Calculated properties

Formula, Space group, Case, Theory, Remark, Result
β-Ga2O3, -, "gallium vacancy defect (Vac_{Ga}), charge +2, spin 3/2, on the Ga site with 4 O at a mean 1.84 Å, about C1 symmetry, nucleus: O with 1 O at 1.31 Å, 6.47 Å from the atom with the most spin", DFT-HSE06, "a lower, rearranged state exists; the state is in doubt; the ground state is unsure", isotropic ¹⁷O hyperfine coupling a -18.1 MHz; axial ¹⁷O hyperfine coupling b (A∥ = a + 2b) -35.3 MHz; quadrupole coupling eQVzz/h of ¹⁷O 16.6 MHz; field-gradient asymmetry η 0.73; net spin on the atom (in its Voronoi cell) 0.627 electrons; net s spin on the atom (in its PAW sphere) 0.011 electrons
α-quartz SiO2, P3221, "interstitial Cu, charge +2, spin 1/2, about C1 symmetry, nucleus: O with 2 Si at 1.63 to 1.66 Å, 2.44 Å from the atom with the most spin", r2SCAN on HSE06 geometries, in a test radical the isotropic part was over 25% off the all-electron value, isotropic ¹⁷O hyperfine coupling a -10.9 MHz; axial ¹⁷O hyperfine coupling b (A∥ = a + 2b) -3.36 MHz
Ga1 In1 O4 Zn1, P2/m, "fluorine–aluminum defect pair (F_{i}–Al_{Ga}), Ga and Zn ordered in rows, charge 0, spin 1/2, about C1 symmetry, nucleus: O with 1 Ga at 1.83 Å, 1 Al at 2.07 Å and 1 Zn at 2.20 Å, with the most spin", r2SCAN on HSE06 geometries, in a test radical the isotropic part was over 25% off the all-electron value, isotropic ¹⁷O hyperfine coupling a -83.4 MHz; axial ¹⁷O hyperfine coupling b (A∥ = a + 2b) -99.6 MHz
cubic Y2O3, Ia-3, "vacancy of Y, charge 0, spin 1/2, on the Y site with 6 O at a mean 2.28 Å, about C2 symmetry, nucleus: O with 1 O at 1.32 Å and 2 Y at 2.57 to 2.61 Å, with the most spin, mean of 2 alike", r2SCAN on HSE06 geometries, in a test radical the isotropic part was over 25% off the all-electron value, isotropic ¹⁷O hyperfine coupling a -69.0 MHz; axial ¹⁷O hyperfine coupling b (A∥ = a + 2b) -81.9 MHz
baddeleyite (ZrO2), -, "lanthanum atom occupying a zirconium lattice site (La_{Zr}), charge 0, spin 1/2, about C1 symmetry, nucleus: O with 2 Zr at 2.05 to 2.12 Å, 1 O at 2.10 Å and 1 La at 2.37 Å, with the most spin", PBEsol on HSE06 geometries, "a lower, rearranged state exists", isotropic ¹⁷O hyperfine coupling a -35.9 MHz; axial ¹⁷O hyperfine coupling b (A∥ = a + 2b) -67.0 MHz; quadrupole coupling eQVzz/h of ¹⁷O -6.41 MHz; net spin on the atom (in its Voronoi cell) 0.421 electrons
sinoite (Si2N2O), -, "iron atom occupying a silicon lattice site (Fe_{Si}), charge +1, spin 3/2, about C1 symmetry, nucleus: O with 1 Si at 1.64 Å and 1 Fe at 1.74 Å, 1.74 Å from the atom with the most spin", DD-PBE0 on HSE06 geometries, the ground state is unsure, isotropic ¹⁷O hyperfine coupling a -22.1 MHz; axial ¹⁷O hyperfine coupling b (A∥ = a + 2b) -4.58 MHz; quadrupole coupling eQVzz/h of ¹⁷O -3.90 MHz; net spin on the atom (in its Voronoi cell) 0.199 electrons
Hf1 O4 Zr1, Pc, "lanthanum atom occupying a hafnium lattice site (La_{Hf}), polar orthorhombic phase, Hf and Zr in alternate (001) planes, charge +1, spin 1, about C1 symmetry, nucleus: O with 1 Hf at 2.01 Å, 1 Zr at 2.15 Å, 1 O at 2.31 Å and 1 La at 2.49 Å, 2.31 Å from the atom with the most spin", PBEsol on HSE06 geometries, "a lower, rearranged state exists; the defect's images may have set the spin's place", isotropic ¹⁷O hyperfine coupling a -13.4 MHz; axial ¹⁷O hyperfine coupling b (A∥ = a + 2b) -25.3 MHz; quadrupole coupling eQVzz/h of ¹⁷O -4.89 MHz; net spin on the atom (in its Voronoi cell) 0.330 electrons
hexagonal La2O3, P-3m1, "hydrogen–vacancy defect pair (H_{i}–Vac_{O}), charge -2, spin 3/2, on the O site with 4 La at a mean 2.39 Å, about C3v symmetry, nucleus: O with 4 La at 2.34 to 2.44 Å, 4.62 Å from the atom with the most spin, mean of 3 alike", PBEsol on HSE06 geometries, the ground state is unsure, isotropic ¹⁷O hyperfine coupling a -0.26 MHz; axial ¹⁷O hyperfine coupling b (A∥ = a + 2b) -0.53 MHz; quadrupole coupling eQVzz/h of ¹⁷O -0.65 MHz; net spin on the atom (in its Voronoi cell) 0.030 electrons